First-principles data

Calculations on Ta₂NbSiC₄ (112̄0) (space group P3m1) (8.2 Å slab) with DFT (r2SCAN) yield a work function φ of 4.08 eV.

Calculations on Sr₂Au₃CuGa₄ (space group C222) with DFT (PBEsol) yield a D(E) averaged from about 0.4 eV below to about 0.4 eV above EF of 0.459 states/eV per atom.